* Cu4PdU (space group #216): PBEsol volume 13.9 Å³/atom
* ScTlSe2O8 (space group P-3m1): PBEsol volume 17.1 Å³/atom